Simulation summary

GGA-PBEsol run on amorphous InGaZnO4 surface with 6.9 OH groups per nm², band of the antisymmetric C-H stretch of CH3 bonded to N (the lower in wavenumber of 2 such; 2 modes per cell) at the reacting site before the step O-H* + O-SiMe2(NMe2)* → (O)2SiMe2* + HNMe2 (earlier: SiMe2(NMe2)2 binds at O-H and loses NMe2 as HNMe2), 1.2 nm² cell (remark: such values missed their lab check in r2SCAN+rVV10; one small patch, and a learned potential made the glass) finished: mean harmonic wavenumber weighted by IR intensity = 2962 cm⁻¹
GGA-PBEsol run on Pca2₁ Hf0.5Zr0.5O2, (011) film at +3% biaxial strain, one quasi-random Hf16Zr16O64 cell, lowest unconstrained path found for polarization reversal in 32 formula units (remark: not checked against measurements; the path passes a structure below both polar states) finished: ferroelectric switching barrier = 19.1 meV per formula unit
BEEF-vdW on rev-vdW-DF2 geometries run on bare W(110), ordered monolayer of the phosphonic acid C11H26NO3P (R-PO(OH)2 → RPO3H* + ½ H2, R = 11-aminoundecyl), 4.04 molecules per nm², 2 per cell (remark: this kind of calculation missed its lab check; such changes were mostly too negative; its size may be too small, as electrons can leak through the layer) finished: work function change upon coating = -3.23 eV
r²SCAN run on amorphous Ga2O3 (a-Ga2O3), O atom (bonded to 3 Ga; 3.68 Å from the defect) (the higher in coupling of 2 such) at an O vacancy (charge 0; the missing O was bonded to 4 Ga; nearest metals Ga at 2.0 Å, Ga at 2.1 Å, Ga at 2.3 Å, Ga at 2.3 Å and Ga at 3.1 Å) (remark: such values missed their lab check; a learned potential made the glass) finished: NQCC C_Q for ¹⁷O = 5.42 MHz, η (EFG) = 0.51
B3LYP-D4/C-PCM with 12 explicit outer waters run on [Ti(C2O4)2(H2O)3] in aqueous solution, pentagonal bipyramidal, singlet, ligand bound by 4 carboxyl O; ligand, in any protonation state: oxalate finished: average Ti–O bond distance for coordinated carboxy groups = 2.020 Å, mean titanium–oxygen distance for inner-sphere water ligands = 2.055 Å, nHB donated to outer-shell waters = 5, nHB accepted from outer-shell waters = 5
GGA-PBEsol run on wurtzite AlN co-doped with Sr (25% of cation sites) and Sn (25% of cation sites), stress-free, one quasi-random Al24Sr12Sn12N48 cell (remark: not checked against measurements) finished: a-axis lattice constant = 3.435 Å, unit-cell dimension along the c axis = 5.397 Å
PBEsol ΔSCF on r²SCAN geometries run on Ge, B_Ge-S_Ge associate, at the measured lattice, charge +1, atom: S with 3 Ge at 2.43 Å and 1 B at 3.10 Å, part of the defect (remark: such values missed their lab check, which had only other elements; one k-point can split like atoms by about 0.3 eV; less sure, as charge may have moved towards the hole) finished: S 2p BE shift referenced to the sulfur-on-germanium defect with charge 0 = 0.48 eV
harmonic transition-state theory on rev-vdW-DF2 run on the reaction Ti(CH3CH(CH3)O)4* → Ti(CH3CH(CH3)O)3(CH3C(CH3)O)* + H* on Si-terminated C54-TiSi2(111) precovered with 7.7 Cl per nm², 1.82 nm² cell (remark: this method missed its lab check on clean surfaces' barriers; the surface itself rearranges; an adsorbed state may be short-lived; the layer rearranges into a higher form than its reference, and a lower one may exist; may include a further rebuilding of the surface; may be too fast, as any rise to the separated fragments isn't counted) finished: log10(kf/s⁻¹) at 200 °C = -3.3, log10(kf/s⁻¹) at 300 °C = -1.0, log10(kf/s⁻¹) at 400 °C = 0.7
PBEsol ΔSCF on r²SCAN+rVV10 geometries run on clean Pt(111), O atom (bonded to 3 Pt of the surface) of adsorbed atomic O, coverage 0.94 per nm² finished: O 1s binding energy (referenced to the Fermi level, calibrated to one measured line) = 530.28 eV
rev-vdW-DF2 run on bare NiAl(110), ordered monolayer of the alkyne C8H6 (R-C≡CH → RCC* + ½ H2, R = phenyl), 3.46 molecules per nm², 2 per cell (remark: this kind of calculation missed its lab check) finished: d_SAM (top uncoated-surface atom to top adsorbate atom, excl. H) = 5.6 Å
TASK run on O interstitial defect in the vicinity of the monoclinic HfO2(001)/a-SiO2 interface, 2.1 Å into the monoclinic HfO2 from interface 1, bonded to 1 O at charge +2, bonded to 1 Hf + 2 Si at charge -2 (remark: one site in one model; shallow levels aren't counted; includes a wider rearrangement of the stack; the defect moves or rebonds away from this site; its depth differs with its charge) finished: preferred charge state with EF at the top of the valence band of monoclinic HfO2 = 2 e, defect charge state favoured when the Fermi level sits at the conduction-band minimum of m-HfO2 = -2 e
r²SCAN+rVV10 run on SrO-terminated tetragonal SrTiO3(001), hydroxylated and reconstructed, with bridging OH (two Sr each) and lattice OH, plus 3.3 adsorbed HF per nm², 1.21 nm² cell (remark: from a provisional projection) finished: arithmetic mean of the F-Sr ICOHP over added F atoms bonded to 2 Sr = -0.75 eV, mean F-Sr bond order (ICOBI) for added F bonded to 2 Sr = 0.08
HSE06-D3//r²SCAN+rVV10 run on GaMe3 adsorbed on AlN(10-10), with one F on each top Al and one H on each top N, coverage 1.08 per nm², intact (remark: not checked against measurements) finished: adsorption energy (negative if bound) = -0.77 eV
r²SCAN run on gallium interstitial in amorphous HfO2, charge +3, mean over cells (remark: a learned potential made the glass; a saddle is unconfirmed) finished: atoms-in-molecules charge of Ga at the migration TS = 1.90 e, total magnetic moment at the transition state of migration = 0.0 μ_B, distance between Ga and the closest neighboring atom in the activated state of migration = 1.77 Å, E_strain(TS) of the amorphous host, migration = 7.41 eV
TASK run on H interstitial close to the Si(110)/SiO2 interface, 1.3 Å into the amorphous SiO2 from interface 1, bonded to 2 Si at charge +1, bonded to 1 Si at charge -1 (remark: one site in one model; a metastable level in HSE06; its rebonding leaves an atom further out short of a bond; its depth differs with its charge; the same calculation in HSE06 missed its lab check) finished: Et − Ev (+1/0), Si = 0.59 eV
r²SCAN+rVV10 with HSE06 band edges run on rhombohedral Bi2Te3, Co_Bi center, in the growth that favours it most, with chemical potentials relative to the elements of 0 eV for Co and -0.21 eV for Bi (remark: the defect may not keep this charge in a larger cell; not checked against measurements) finished: defect formation energy of the +2 charge state for EF at the valence band edge = 1.90 eV, defect formation energy of the +1 charge state for EF at the valence band edge = 1.69 eV
RPBE on r²SCAN geometries run on NbN in P-6m2, antimony diffusion by exchange with a vacancy, on N's site, paired with a vacancy of N (remark: not checked against measurements; a structure wasn't relaxed in its final electronic state) finished: vacancy–solute binding energy, positive for attraction = 0.46 eV
r²SCAN+rVV10//rev-vdW-DF2 run on (CH3)2NNH2 on the (110) surface of molybdenum precovered with 1.7 C6H6 species per nm², 1.75 nm² cell (remark: the same calculation in rev-vdW-DF2 missed its lab check on clean surfaces; the clean surface's cell may differ in width) finished: adsorption energy penalty vs. the clean surface (positive = weaker binding) = 0.47 eV
LAK on r²SCAN geometries run on amorphous In-Ga oxide (In:Ga = 1:1), In atom (neighbours O at 2.07, 2.13, 2.21, 2.23, 2.27 and 2.30 Å; nearest metal Ga at 3.02 Å; 4.58 Å from the defect) at an O vacancy with one H 3.1 Å away (charge 0; as H on metal; the missing O was bonded to 1 In and 2 Ga; the metals nearest to the vacant site are Ga at 1.9 Å, Ga at 2.2 Å, In at 2.2 Å, Ga at 2.6 Å and Ga at 3.5 Å) (remark: a learned potential made the glass; it may ionize in a larger cell; this form is never the stable one in HSE06) finished: local s spin magnetization inside the PAW sphere = 0.004 electrons, atomic p spin population (PAW sphere) = 0.001 electrons, d-projected spin population within the atomic PAW sphere = 0.000 electrons
LAK on r²SCAN geometries run on amorphous oxide of In and Ga in the atomic ratio 3:1, O atom (bonded to 4 In at 2.09 to 2.25 Å) (the lower in coupling of 2 such), defect-free, quenched sample 8 (remark: such values missed their lab check; a learned potential made the glass) finished: NQCC C_Q for ¹⁷O = -1.57 MHz
r²SCAN run on 3C-SiC in F-43m, interstitial Si, net spin 1 μB at charge +1 and 0 μB at charge 0 (remark: one charge is never the lowest (negative U); such values missed their lab check) finished: lattice relaxation energy in charge state +1, starting from the relaxed structure of charge state 0 = 0.28 eV, Huang–Rhys factor on the q = +1 potential energy surface, starting from the q = 0 structure = 3.8, accepting-mode phonon energy ħΩ for charge state +1, along the +1/0 configuration coordinate = 63 meV, lattice relaxation energy in charge state 0, starting from the relaxed structure of charge state +1 = 0.26 eV, Huang–Rhys factor on the q = 0 potential energy surface, starting from the q = +1 structure = 3.7, accepting-mode phonon energy ħΩ for charge state 0, along the +1/0 configuration coordinate = 60 meV
GGA-PBEsol run on arsenic diffusion along the Σ11 (113)[1-10] symmetric tilt grain boundary in face-centered cubic rhodium (remark: the same calculation in r2SCAN missed its lab check) finished: E(substitutional As) − E(most stable As state there) = 0.00 eV, energy difference between the substitutional As–vacancy pair on Rh sites and the most stable state of As there = 1.39 eV, E(As interstitial or interstitialcy) − E(most stable As state there) = 1.93 eV
r²SCAN on r²SCAN+rVV10 geometries run on non-crystalline Al3O3N, one Ne atom, at one cell's lowest site, centred 2.18 Å from the nearest atom of the undisturbed glass, closest contact Ne to Al 2.27 Å (remark: not checked against measurements; a learned potential made the glass) finished: binding energy of the dissolved species in the host (free gas as zero, negative if bound) = 0.75 eV
RPBE run on diffusion of the interstitial N along the coincidence interface of tetragonal MoSi2(110) with N-terminated TiN(111), matched at 4:9 surface cells, rotated by 0.1°, TiN strained by 0.9% and 0.6% (remark: the same calculation in r2SCAN missed its lab check; an idealized interface) finished: migration energy along [-111] = 1.38 eV, migration activation energy in-plane, at right angles to [-111] = 1.38 eV, minimum migration barrier over directions, relative to the bulk value = 0.51 eV, migration barrier in the easiest direction minus the bulk's, plus the segregation energy = -2.40 eV